Calculated properties

ScAgTe2 [#166] | r2SCAN+rVV10 | density-of-states mass of conduction electrons: 1.8 m0 | effective DOS Nc (T = 300 K): 6.3e+19 cm^-3 | CB1–CB2 separation: 0.89 eV | mh*: 0.25 m0 | hole density-of-states effective mass: 0.54 m0 | effective density of states in the valence band at 300 K: 1e+19 cm^-3
C2H3Cl3GaN [#62] | r2SCAN+rVV10 | density-of-states mass of conduction electrons: 1.0 m0 | effective DOS Nc (T = 300 K): 2.6e+19 cm^-3 | CB1–CB2 separation: 0.07 eV | mh*: 3.7 m0 | hole density-of-states effective mass: 4.4 m0 | effective density of states in the valence band at 300 K: 2.3e+20 cm^-3
ZnMgNI [#62] | r2SCAN | density-of-states mass of conduction electrons: 0.25 m0 | effective DOS Nc (T = 300 K): 3.2e+18 cm^-3 | CB1–CB2 separation: 0.83 eV | mh*: 1.9 m0 | hole density-of-states effective mass: 7.0 m0 | effective density of states in the valence band at 300 K: 4.6e+20 cm^-3
SiS2-type BeI2 | r2SCAN+rVV10 | density-of-states mass of conduction electrons: 1.4 m0 | effective DOS Nc (T = 300 K): 4.4e+19 cm^-3 | CB1–CB2 separation: 0.42 eV | mh*: 2.0 m0 | hole density-of-states effective mass: 6.7 m0 | effective density of states in the valence band at 300 K: 4.3e+20 cm^-3
Tl9GdTe6 [I4/m] | r2SCAN+rVV10 | density-of-states mass of conduction electrons: 0.35 m0 | effective DOS Nc (T = 300 K): 5.3e+18 cm^-3 | CB1–CB2 separation within the CBM spin channel: 0.46 eV | spin splitting between the conduction band edges: 0.00 eV | mh*: 0.37 m0 | hole density-of-states effective mass: 0.30 m0
IrAg2F6 [#12] | r2SCAN | density-of-states mass of conduction electrons: 7.6 m0 | effective DOS Nc (T = 300 K): 5.2e+20 cm^-3 | CB1–CB2 separation within the CBM spin channel: 2.10 eV | spin splitting between the conduction band edges: 1.56 eV | mh*: 2.8 m0 | hole density-of-states effective mass: 2.4 m0
K2Fe(SO4)2·2H2O [#2] | r2SCAN+U | density-of-states mass of conduction electrons: 27 m0 | effective DOS Nc (T = 300 K): 3.5e+21 cm^-3 | CB1–CB2 separation within the CBM spin channel: 0.02 eV | hole density-of-states effective mass: 27 m0 | effective density of states in the valence band at 300 K: 3.5e+21 cm^-3 | energy separation to the next valence band of the same spin: 1.23 eV
RhCsH4 [#15] | r2SCAN | density-of-states mass of conduction electrons: 1.2 m0 | effective DOS Nc (T = 300 K): 3.5e+19 cm^-3 | CB1–CB2 separation: 0.67 eV | mh*: 1.7 m0 | hole density-of-states effective mass: 12 m0 | effective density of states in the valence band at 300 K: 1e+21 cm^-3
CrDyO4 [#98] | r2SCAN+U | density-of-states mass of conduction electrons: 6.0 m0 | effective DOS Nc (T = 300 K): 3.7e+20 cm^-3 | CB1–CB2 separation within the CBM spin channel: 0.23 eV | spin splitting between the conduction band edges: 0.65 eV | mh*: 5.6 m0 | hole density-of-states effective mass: 8.3 m0
MnLaF5 [#15] | r2SCAN+U | density-of-states mass of conduction electrons: 14 m0 | effective DOS Nc (T = 300 K): 1.4e+21 cm^-3 | CB1–CB2 separation within the CBM spin channel: 0.00 eV | mh*: 30 m0 | hole density-of-states effective mass: 21 m0 | effective density of states in the valence band at 300 K: 2.4e+21 cm^-3
C10H12CuN8S2 [#14] | r2SCAN+rVV10 | density-of-states mass of conduction electrons: 20 m0 | effective DOS Nc (T = 300 K): 2.3e+21 cm^-3 | CB1–CB2 separation within the CBM spin channel: 0.00 eV | spin splitting between the conduction band edges: 2.29 eV | mh*: 9.8 m0 | hole density-of-states effective mass: 9.3 m0
Ca2AsP [#187] | r2SCAN+rVV10 | density-of-states mass of conduction electrons: 0.45 m0 | effective DOS Nc (T = 300 K): 7.6e+18 cm^-3 | CB1–CB2 separation: 0.32 eV | mh*: 0.41 m0 | hole density-of-states effective mass: 0.61 m0 | effective density of states in the valence band at 300 K: 1.2e+19 cm^-3
C15H11NO3S [#2] | r2SCAN+rVV10 | density-of-states mass of conduction electrons: 4.2 m0 | effective DOS Nc (T = 300 K): 2.2e+20 cm^-3 | CB1–CB2 separation: 0.17 eV | mh*: 9.0 m0 | hole density-of-states effective mass: 6.5 m0 | effective density of states in the valence band at 300 K: 4.1e+20 cm^-3
LiSbTeO6 [#163] | r2SCAN | density-of-states mass of conduction electrons: 0.45 m0 | effective DOS Nc (T = 300 K): 7.7e+18 cm^-3 | CB1–CB2 separation: 0.79 eV | mh*: 4.1 m0 | hole density-of-states effective mass: 7.4 m0 | effective density of states in the valence band at 300 K: 5.1e+20 cm^-3
C16H12O5S [#2] | r2SCAN+rVV10 | density-of-states mass of conduction electrons: 12 m0 | effective DOS Nc (T = 300 K): 1e+21 cm^-3 | CB1–CB2 separation: 0.02 eV | mh*: 4.9 m0 | hole density-of-states effective mass: 5.9 m0 | effective density of states in the valence band at 300 K: 3.6e+20 cm^-3
Rb3Ca2BiO6 [C2/m] | r2SCAN | density-of-states mass of conduction electrons: 0.57 m0 | effective DOS Nc (T = 300 K): 1.1e+19 cm^-3 | CB1–CB2 separation: 3.18 eV | mh*: 3.5 m0 | hole density-of-states effective mass: 5.7 m0 | effective density of states in the valence band at 300 K: 3.4e+20 cm^-3
BiVSbO6 [C2/c] | r2SCAN+U | density-of-states mass of conduction electrons: 3.4 m0 | effective DOS Nc (T = 300 K): 1.6e+20 cm^-3 | CB1–CB2 separation within the CBM spin channel: 0.00 eV | spin splitting between the conduction band edges: 0.62 eV | mh*: 1.6 m0 | hole density-of-states effective mass: 0.99 m0
YGdH2Br4 [#187] | r2SCAN+rVV10 | density-of-states mass of conduction electrons: 26 m0 | effective DOS Nc (T = 300 K): 3.4e+21 cm^-3 | CB1–CB2 separation within the CBM spin channel: 0.00 eV | mh*: 1.4 m0 | hole density-of-states effective mass: 1.7 m0 | effective density of states in the valence band at 300 K: 5.7e+19 cm^-3
Ba3(BO3)2 [R-3c] | r2SCAN | density-of-states mass of conduction electrons: 0.51 m0 | effective DOS Nc (T = 300 K): 9.2e+18 cm^-3 | CB1–CB2 separation: 0.31 eV | mh*: 16 m0 | hole density-of-states effective mass: 25 m0 | effective density of states in the valence band at 300 K: 3e+21 cm^-3
Ir2TaYSb2 [#31] | r2SCAN | density-of-states mass of conduction electrons: 1.2 m0 | effective DOS Nc (T = 300 K): 3.5e+19 cm^-3 | CB1–CB2 separation: 0.00 eV | mh*: 0.68 m0 | hole density-of-states effective mass: 1.7 m0 | effective density of states in the valence band at 300 K: 5.4e+19 cm^-3
PdCaF5 [#15] | r2SCAN | density-of-states mass of conduction electrons: 3.5 m0 | effective DOS Nc (T = 300 K): 1.7e+20 cm^-3 | CB1–CB2 separation within the CBM spin channel: 0.25 eV | mh*: 1.4 m0 | hole density-of-states effective mass: 5.1 m0 | effective density of states in the valence band at 300 K: 2.9e+20 cm^-3
C11H10CuN4O5 [P-1] | r2SCAN+rVV10 | density-of-states mass of conduction electrons: 19 m0 | effective DOS Nc (T = 300 K): 2.1e+21 cm^-3 | CB1–CB2 separation within the CBM spin channel: 0.80 eV | hole density-of-states effective mass: 20 m0 | effective density of states in the valence band at 300 K: 2.2e+21 cm^-3 | energy separation to the next valence band of the same spin: 0.08 eV
PuTlI4 [#12] | r2SCAN+rVV10 | density-of-states mass of conduction electrons: 23 m0 | effective DOS Nc (T = 300 K): 2.7e+21 cm^-3 | CB1–CB2 separation within the CBM spin channel: 0.11 eV | hole density-of-states effective mass: 22 m0 | effective density of states in the valence band at 300 K: 2.6e+21 cm^-3 | energy separation to the next valence band of the same spin: 0.04 eV
Y3ScS6 [R-3] | r2SCAN | density-of-states mass of conduction electrons: 6.9 m0 | effective DOS Nc (T = 300 K): 4.6e+20 cm^-3 | CB1–CB2 separation: 0.00 eV | mh*: 1.2 m0 | hole density-of-states effective mass: 1.9 m0 | effective density of states in the valence band at 300 K: 6.7e+19 cm^-3